Computed values

| formula | theory | result |
|---|---|---|
| Pmc2_1 ScAlN2(110) [wurtzite (10-10)]/Pnma SrY2O4(001), fit 2 | r2SCAN+rVV10 | separation work 1.83 J m⁻²; shortest distance across the interface 1.80 Å; interfacial dipole energy -0.119 eV |
| F-43m BeS(110)/I4/mmm Ba2PbO4(110), fit 2 | r2SCAN+rVV10 | separation work 1.37 J m⁻²; shortest distance across the interface 1.50 Å; interfacial dipole energy 1.61 eV |
| Cc Cu2GeSe3(010) on P21/c Ba2TiO4(10-1) | r2SCAN+rVV10 with HSE06 band edges | valence-band edge of Cu2GeSe3 above that of Ba2TiO4 3.67 eV; conduction-band edge of Cu2GeSe3 above that of Ba2TiO4 -1.61 eV |
| Pm-3m SrTiO3(110)/R-3m Bi2Te3(0001) | r2SCAN+rVV10 | separation work 0.313 J m⁻²; shortest distance across the interface 3.21 Å; interfacial dipole energy 0.0927 eV |